## Na2LiH2At (I4/mmm, no. 139)
HISS results
remark: doubtful: it includes the strain energy of another functional's geometry
energy of mixing from Na3H2At and Li3H2At in the I4/mmm structure: -7.656 meV/atom